## F27H24Mg8N6RuTl3 [P1, #1], element: H
the filling of voids (r2SCAN) results
H atoms taken up per formula unit: 1